Calculated properties

second TS in the Ta-O bond-breaking reaction of the Ta2O5 model cluster TaO(OH)2-OTaO(OH)2 with H2PO4⁻(aq), 3 further explicit waters, etchant at 1 mol/L, a path on which the metal first binds the new group; at this point: H transfer; ωB97M-V/SMD//B3LYP-D4; Ta–O(leaving group) Wiberg bond index: 0.48; partial charge on the central Ta from IAO population analysis: 1.90 e; q_IAO(leaving O): -0.85 e
Na interstitial in hydrogenated amorphous silicon (a-Si:H, 10 at.% H), Fermi level in the centre of the gap; r²SCAN (remark: not checked against measurements; a learned potential made the glass); ground-state charge state: 1 e
α-quartz SiO2 in P3221, Sn on Si's site next to interstitial H, charge +1, C1 symmetry; HSE06 at r2SCAN's lattice; H–O bond length at the defect: 0.987 Å; H···A distance (A = nearest acceptor faced by the defect H, here O): 2.01 Å
InGaZnO4 in a low-density amorphous state at 4.75 g/cm³, O atom (bonded to 1 In and 2 Ga at 1.83 to 2.14 Å), quenched structure 4, no defects; r2SCAN with semicore states (remark: such values missed their lab check; a learned potential made the glass); C_Q(¹⁷O): 4.85 MHz
decomposition of surface-bound CH3C(CH3)NH to surface-bound CH3C(CH3)N and hydrogen adatom on Mo(111); r2SCAN+rVV10//rev-vdW-DF2 (remark: the same calculation in rev-vdW-DF2 missed its lab check); activation energy (E_a) relative to the adsorbed reactant state: 1.07 eV; apparent activation barrier, referenced to the gas-phase reactant: -1.26 eV
amorphous HfO2 with 6.7 F per nm², reaction Hf* + F* + SiCl4(g) → HfCl* + SiFCl3(g) at a top Hf atom (originally bonded to 5 F and 1 O), 1.19 nm² cell; r2SCAN+rVV10 (remark: not checked against measurements; one patch of a glass that a learned potential made; the surface is metastable, as it has a lower form); ΔE of ligand uptake: -0.33 eV
gas-phase reaction Ru2Cl8 → 2 RuCl4; RPBE//PBE0-D3(BJ) (remark: not checked against measurements; a ground state's spin is unsure); reaction enthalpy for dissociation at 298 K: 1.9 kJ/mol
layered hexagonal phase of AlN with a boron cation fraction of 8.33%, constrained to stay flat, Al44B4N48 SQS supercell, one configuration, coherent with wurtzite (0001) at 0% biaxial strain; HSE06 on r2SCAN+rVV10 geometries (remark: this method missed its lab check); calculated bandgap energy (counting any defect levels): 4.90 eV
In-Ga-Zn oxide (amorphous, 1:2:1 metal atomic ratio), Zn atom (bonded to 3 O and 1 H; to 4 O without the defect; 1.71 Å from the defect) at an O vacancy holding one H (charge +1; as H on metal; the missing O was bonded to 1 Ga and 3 Zn; nearest metals Zn at 1.7 Å, Zn at 1.9 Å, Zn at 2.1 Å, Ga at 2.7 Å and In at 3.5 Å); HSE06 on r2SCAN geometries (remark: such values missed their lab check; a learned potential made the glass); C_Q(⁶⁷Zn): 24.5 MHz
I in place of one Si atom in the top plane of the Si-terminated IrSi(011) surface, axes b < a < c; BEEF-vdW on rescaled rev-vdW-DF2 geometries (remark: the same calculation in rev-vdW-DF2 missed its lab check on pure metals; reference state: a whole plane shifted sideways, so it may depend on the slab's size); E_seg (vs. equivalent site 4.5 Å deep, negative when this site is preferred): -3.45 eV
reaction H2O + SiH(SiH3)2(SiH2OH) → SiH2(OH)2 + SiH2(SiH3)2 in aqueous solution, undissociated solutes at 1 mol L⁻¹ in pure water, no explicit solvent molecules; PBE0-D3(BJ)/SMD//B3LYP-D4 (remark: checked against only a few measurements); ΔG_rxn at 25 °C: -87.8 kJ/mol
gaseous Ge(CF3)⁻, triplet, anion of: (trifluoromethyl)germanium; ωB97X-D3(BJ); zero-point energy correction: 0.338 eV; lowest harmonic vibrational wavenumber: 206 cm⁻¹; maximum harmonic vibrational wavenumber: 1113 cm⁻¹